First-principles data

[rev-vdW-DF2] NiHg4 (space group Im-3m, no. 229) (remark: without LO-TO splitting): highest phonon wavenumber at q = 0 (without LO–TO splitting) = 200 cm^-1